formula; space group; system; experimental value; method; remark; result
Ba4Sb2O; I4mm; -; -; r²SCAN; -; "density 5.23 g/cm³; energy above competing phases -60 meV/atom; cohesive energy 4.09 eV/atom"
cesium mercury antimonide (CsHgSb); P63/mmc; -; -; optB86b-vdW; -; "density 6.32 g/cm³; energy above competing phases -41 meV/atom; states at Fermi level 0.04 per eV per atom"
Cl3 Hg2 I3 Pb1; R3; -; -; r2SCAN+rVV10; -; volume 32.2 Å³ per atom
Po1 S1 Y2; R-3m; -; -; phonons alone in PBEsol, at 300 K; -; mean free path of electrons at 300 K 18.1 nm
cobalt tantalum oxide (CoTaO4); P2/c; -; -; r²SCAN; without LO-TO splitting; highest zone-center phonon 822 cm⁻¹
cobalt tin germanide (Co3SnGe2); P6/mmm; -; -; phonons alone in PBEsol, at 300 K; -; mean free path of electrons at 300 K 12.2 nm
iron scandium gallium oxide (FeScGa2O6); R3; -; -; r2SCAN+U; -; formation energy -2.44 eV per atom
smirnite (Bi2O2(TeO3)); -; -; density 7.78 g/cm³ (smirnite, specific gravity); r²SCAN; -; "density 7.75 g/cm³; energy above competing phases -25 meV/atom; cohesive energy 3.90 eV/atom"
YRh3B2; P6/mmm; -; -; r²SCAN; -; formation energy -0.77 eV per atom
calcium palladium phosphide (CaPdP); P-6m2; -; -; GGA-PBEsol; -; "density 5.08 g/cm³; states at Fermi level 0.44 per eV per atom"
KTaO3 (KTO); Pm-3m; temperature: 300, carriers: electrons, doping: 19; -; AMSET in r2SCAN; -; Seebeck coefficient with 10¹⁹ electrons per cm³ at 300 K by AMSET -302 μV/K
lutetium platinum silicide (LuPtSi); P-6m2; -; -; GGA-PBEsol; -; calculated band gap 0.00 eV
LuBi2O4Cl; P4/mmm; -; -; r2SCAN, on the structure from HSE06; -; electronic permittivity in r2SCAN 5.06
Al2 As5 Cu1 Ge2; C2; -; -; r2SCAN+rVV10; -; "density 4.79 g/cm³; energy above competing phases 23 meV/atom; cohesive energy 3.76 eV/atom"
Mn3Pt; I4/mmm; -; -; r²SCAN; -; magnetic moment 0.00 μB per atom
cubic calcium metasilicate perovskite; Pm-3m; -; -; a calculation of effective masses (r2SCAN on HSE06's structure, without spin-orbit coupling); -; "mean hole mass 1.52 mₑ; density-of-states mass of the electrons 0.39 mₑ; electron mass in the lightest direction 0.40 mₑ; electron mass in the heaviest direction 0.40 mₑ; electrons' distance to the next band at their edge 0.77 eV; density-of-states mass of the holes 3.91 mₑ"
Rh2IrPt4Cu2 intermetallic; I4mm; -; -; GGA-PBEsol; the magnetic order is undecided; magnetic moment 0.00 μB per atom
Li7BaZn intermetallic; P4/mmm; -; -; r²SCAN; -; formation energy -0.01 eV per atom
ZrCu4In intermetallic; F-43m; -; -; r²SCAN; -; magnetic moment 0.00 μB per atom
TaPtSi; Pnma; element: Pt; -; PBEsol, harmonic; -; "lowest optical phonon at Γ (negative if imaginary) by PBEsol 68 cm⁻¹; highest phonon at Γ without the LO shift by PBEsol 433 cm⁻¹; lowest phonon among the waves that double the cell (negative if imaginary) by PBEsol 46 cm⁻¹; most imaginary phonon (negative, or 0 if there is none) by PBEsol 0 cm⁻¹; top of the phonon spectrum by PBEsol 433 cm⁻¹; mean phonon frequency by PBEsol 198 cm⁻¹"
Co1 F1 Li2 O2; P-3m1; -; -; r2SCAN+U; -; magnetic moment 0.00 μB per atom
indium tantalum sulfide (InTaS2); P-6m2; -; -; r2SCAN+rVV10; -; "density 7.29 g/cm³; energy above competing phases -42 meV/atom; cohesive energy 5.31 eV/atom; states at Fermi level 0.33 per eV per atom"
Li3TlCl6; C2/m; -; -; r²SCAN; -; formation energy -1.57 eV per atom
Rb1 Sb1 Sn3 Te5; Cm; -; -; r²SCAN; -; "density 5.50 g/cm³; energy above competing phases 54 meV/atom; cohesive energy 2.80 eV/atom"